formula; space group; functional; result
monoclinic Cd2Ge2PSbAs2; C2; HSE; energy of formation -0.11 eV/atom
tetragonal NiPtIr2; I-4m2; GGA-PBEsol; volume 13.4 Å³/atom
monoclinic TaCa2O3; C2/m; r²SCAN; energy of formation -2.48 eV/atom
trigonal lithium aluminum disulfide; P-3m1; DFT-LDA; calculated smallest direct gap 3.308 eV